{"compound": "gaseous CoCp(py)⁻", "system": "doublet, anion of: (cyclopentadienyl)(pyridine)cobalt", "method": "PBE0-D3(BJ)//ωB97X-D3(BJ)", "ΔE_elec (quartet − doublet) [eV]": 0.20}